DFT results

crystal & system & functional & remark & result \\
\hline
a shorted capacitor of wurtzite Ga0.67Sc0.33N (0001) between N-ended TaN(111) electrodes & 8 cation planes thick, ordered alloy with zigzag chains of the rarer cation, rock-salt TaN strained to fit the film, abrupt single-domain model & LDA on r2SCAN+rVV10 geometries & not checked against measurements; the electrode is strained by up to 6.5%; an electrode reconstructed & out-of-plane electric field in the film (negative if it opposes the polarization) -1.8 MV/cm \\
hydroxyl-terminated α-Al$_{2}$O$_{3}$(0001) (15.3 μ-OH/nm²) & band of the O-Si stretch of SiH2 bonded to Cl and O (one mode per cell) at the reacting site after the step O-H* + SiH2Cl2 → O-SiH2Cl* + HCl, cell area 1.4 nm² & rev-vdW-DF2 & the product may have lower forms & mean length of the stretching bonds 1.626 Å \\
a-Si$_{3}$N$_{4}$ with an areal density of 4.3 per nm² for NH$_{2}$ and 4.3 per nm² for NH & reaction N-H* + HfCp(NMe2)3 → N-Hf(C5H5)(NMe2)2* + HNMe2 (HfCp(NMe2)3 = (cyclopentadienyl)tris(dimethylamido)hafnium) at a full inhibitor layer of 1,2,4-triazole (bound by triazole + NH2* → C2H2N3* + NH3; 3.4 per nm²), less one molecule per cell,, 1.16 nm² surface unit cell, gas-phase pressure of 10 Pa & transition-state theory on optB88-vdW//r2SCAN+rVV10 & not checked against measurements; a lower path may exist; an unconfirmed saddle; its edge-sharing tetrahedra may be unusually reactive; one patch of a glass that a learned potential made; the slab has a lower form; with estimated vibrations & Arrhenius activation energy of the reaction from the adsorbed state (250 °C) 1.57 eV; log10 of the rate constant of the reaction from the adsorbed state in s⁻¹ (250 °C) -5.5; log10 of the reverse rate constant in s⁻¹ (250 °C) 11.2; log10 of the reaction probability per collision (250 °C) -12.0 \\
zinc blende SiGe & cobalt at an interstitial site ($\mathrm{Co_{i}}$), chemically ordered alloy, total spin moment of 2 μ_B in the +1 charge state and 3 μ_B in the 0 charge state & DFT (r2SCAN) & such values missed their lab check & relaxation energy (charge +1, from the geometry of charge 0) 0.01 eV; Huang Rhys factor (charge +1, from the geometry of charge 0) 0.40; effective phonon energy (charge +1, along the +1/0 configuration coordinate) 30 meV; relaxation energy (charge 0, from the geometry of charge +1) 0.01 eV; Huang Rhys factor (charge 0, from the geometry of charge +1) 0.39; effective phonon energy (charge 0, along the +1/0 configuration coordinate) 29 meV \\
gaseous CFBrI2⁺ & doublet, rearranged, cation of: bromofluorodiiodomethane & ωB97X-D3(BJ) & - & C-F distance 1.319 Å; C-Br distance 1.875 Å; shortest C-I distance 2.145 Å \\
clean C54-TiSi$_{2}$(001) slab & surface Ti atom (bonded to H and 7 Si, and to C and Al of the adsorbate; 0.1 Å above the adsorbate-free surface's top heavy atom) beside intact adsorbed AlMe3, 0.64 nm⁻² coverage & r2SCAN ΔSCF on r2SCAN+rVV10 geometries & its lab check passed, but had no case like this; the thin slab distorts; the surface is metastable, as it has a lower form; a bond of the surface opens & core-level Ti 2p3/2 binding-energy shift (relative to the substrate's own line) 0.56 eV; initial-state part of the Ti 2p3/2 shift (relative to the substrate's own line) 0.87 eV; final-state (screening) part of the Ti 2p3/2 shift (relative to the substrate's own line) -0.31 eV \\
elemental silicon & bismuth–carbon defect pair ($\mathrm{Bi_{Si}}$–$\mathrm{C_{Si}}$), charge -1, Cs but nearly C3v symmetry, atom: the defect's C, with 3 Si as neighbours & DFT (r2SCAN) & - & on-site force constant (stiffest axis, with all other atoms held) 21.3 eV/Å²; on-site force constant (middle axis, with all other atoms held) 19.9 eV/Å²; on-site force constant (softest axis, with all other atoms held) 3.63 eV/Å² \\
gaseous CHF2OCH2 & - & ωB97M-V//ωB97X-D3(BJ) & not checked against measurements & adiabatic electron affinity 0.81 eV \\
(111)-oriented polar orthorhombic Hf$_{0.5}$Zr$_{0.5}$O$_{2}$ (space group Pca2_1) between short-circuited (0001)-oriented ruthenium electrodes & 6 cation planes thick, ordered alloy, hcp Ru strained to fit the film, abrupt single-domain model, polarization counted from cubic fluorite, with 1/2 O removed and 1/2 F added for each outermost cation at its top interface, polarized toward the top interface & RPBE on r2SCAN+rVV10 geometries & not checked against measurements & out-of-plane electric field in the film (negative if it opposes the polarization) 0.7 MV/cm \\
Pd substituting for Mo in free-standing monolayer 2H-MoSe$_{2}$ & - & r2SCAN+rVV10 with spin–orbit coupling & such values missed their lab check & transition level above valence band (-1/-2) 1.93 eV; transition level below conduction band (-1/-2) -0.46 eV; transition level relative to the vacuum level (-1/-2) -3.55 eV \\
monoclinic HfO$_{2}$(010) sandwiched between TiN(001) electrodes with an excess of 3.7 O atoms/nm² & N atom (bonded to 5 Ti at 1.98 to 2.35 Å; 2.5 Å from the defect's centre; in the electrode's outer plane) at interstitial N (1.7 Å into the monoclinic HfO2(010) from the electrode's outer plane) in a stack & PBEsol ΔSCF on r2SCAN geometries & atoms' shifts narrowly missed their lab check; one small model of the interface; includes a wider rearrangement of the stack & core-level N 1s binding-energy shift (relative to the same atom without the defect) -0.29 eV; initial-state part of the N 1s shift (relative to the same atom without the defect) -0.28 eV; final-state (screening) part of the N 1s shift (relative to the same atom without the defect) -0.01 eV \\
reaction AlH(Cp)* → AlH* + (Cp)* on Al-terminated Al3Ta(110) & - & rev-vdW-DF2 & this method puts whole depositions too far uphill & reaction energy (each species adsorbed separately) 0.56 eV \\